Crystal; System; Functional; Remark; Result
clean W(110) + 10.6 Cl/nm²; recoil ejection of Cl from the surface, outermost Cl atom with 1 Cl-W bond to the surface, 3.765 eV recoil along the outward surface normal, 0.85 nm² cell, 0 K, single trajectory; r2SCAN molecular dynamics; the fragment may still share charge with the slab where its flight was stopped; "out-of-plane kinetic energy of the chlorine atom at 13.37 fs 3.04 eV; out-of-plane kinetic energy of the chlorine atom at 25.01 fs 2.34 eV; out-of-plane kinetic energy of the chlorine atom at 41.28 fs 1.65 eV; out-of-plane kinetic energy of the chlorine atom at 57.19 fs 1.24 eV; out-of-plane kinetic energy of the chlorine atom at 79.39 fs 0.92 eV; out-of-plane kinetic energy of the chlorine atom at 104.7 fs 0.74 eV"
Si(100)-(2×1):H surface (one H per dimer atom) after substitution of Cl for H at 6.8 sites/nm²; recoil ejection of Cl from the surface, outermost Cl atom with 1 Cl-Si bond to the surface, 5.111 eV recoil along the outward surface normal, 1.18 nm² cell, 0 K, single trajectory; r2SCAN molecular dynamics; -; "out-of-plane kinetic energy of the chlorine atom at 10.13 fs 4.11 eV; out-of-plane kinetic energy of the chlorine atom at 22.51 fs 2.72 eV; out-of-plane kinetic energy of the chlorine atom at 38.02 fs 1.60 eV; out-of-plane kinetic energy of the chlorine atom at 58.61 fs 0.84 eV; out-of-plane kinetic energy of the chlorine atom at 82.46 fs 0.54 eV"